r2SCAN+rVV10 shifted to the HSE06 gap gives BrCuP4S3 in P-1 an optical absorption edge at 1 μm⁻¹ (direct transitions only) of 3.12 eV, a calculated energy difference ΔE (absorption onset minus band gap) of 0.19 eV, an optical absorption edge at 10 μm⁻¹ (direct transitions only) of 3.64 eV, a 589 nm absorption coefficient due to k-conserving transitions of 0.00 per μm and an ideal PCE at 0.5 μm absorber thickness (direct transitions only) of 3.1 %.